LDA gives monoclinic InAlO3 in No. 8 a computed band gap of 2.04 eV.
HSE06@PBE predicts that a 2D sheet of monoclinic HfPtS2Se2 in No. 6 (1 layer) has a computed band gap of 1.24 eV.
GLLB-SC predicts that a 2D sheet of monoclinic WMo2S3Se3 in No. 8 (2 layers) has a computed band gap of 1.72 eV.
LDA gives rhombohedral ScGaO3 in No. 161 a computed band gap of 3.85 eV.
WC predicts that the (010) surface of Ti2GeSi3 in P2/c (8.3 Å film) has a computed band gap of 0.00 eV.
r²SCAN predicts that monoclinic Al5Cu2Ni3 in No. 12 has a computed band gap of 0.00 eV.
PBEsol predicts that the (110) surface of L10 NiCu in P4/mmm (3.5 Å film) has a computed band gap of 0.00 eV.
rev-vdW-DF2 gives orthorhombic GeS in Pnma a computed band gap of 1.09 eV. When it is measured, the band gap is 1.7 eV (approximate value).
LDA gives CdI2-type MgI2 in P-3m1 a computed band gap of 3.45 eV.
PBE predicts that the (11-20) face of trigonal SnGe4Si in No. 156 (8.3 Å film, hydrogen-capped) has a computed band gap of 0.90 eV.
HSE06@PBE gives the (001) surface of monoclinic HfO2 in P21/c (7.9 Å film) a computed band gap of 6.12 eV. Measurements on bulk HfO2 (monoclinic, P21/c) find a band gap of 5.7 eV.
HSE06@PBE gives the (11-20) surface of CuPt-ordered InAlP2 in R3m (6.1 Å film) a computed band gap of 1.30 eV. In the lab, Al0.5In0.5P (alloy, F-43m) shows a smallest direct gap of 2.61 eV (film, 6e+17 carriers per cm³, p-type cladding layer in laser structure, photoreflectance).
PBE+D3(BJ) gives a 2D sheet of berndtite (SnS2) in No. 164 (3 layers) a computed band gap of 1.46 eV. In the lab, SnS2 (P-3m1) shows a band gap of 2.27 eV (monolayer).
PBE+D3(BJ) gives B4SbP3 in P-43m a computed band gap of 0.91 eV.
PBE predicts that rhombohedral CoAuTl2Al2 in No. 166 has a computed band gap of 0.00 eV.
PBE gives the (111) surface of Al3Ni in Pm-3m (6.7 Å film) a computed band gap of 0.00 eV. As measured, bulk Al3Ni (Pnma) has a band gap of 0 eV (metallic, no gap).